DFT results

bare C54-phase TiSi$_{2}$(001), surface Ti atom (bonded to H and 7 Si, and to C and Ga of the adsorbate; level with the adsorbate-free surface's top heavy atom) beside reacted GaMe3 (split into C2H6Ga (on Si and Ti) and CH3 (on Si and Ti)), coverage 0.64 per nm²
functional: r2SCAN ΔSCF on r2SCAN+rVV10 geometries
remark: its lab check passed, but had no case like this; the thin slab distorts; the surface is metastable, as it has a lower form; other products may be lower
ΔE$_{B}$(Ti 2p3/2) relative to the substrate line: 0.49 eV
ΔBE_initial(Ti 2p3/2) vs. substrate peak: 0.88 eV
core-hole screening contribution to the Ti 2p3/2 BE shift relative to the substrate signal: -0.39 eV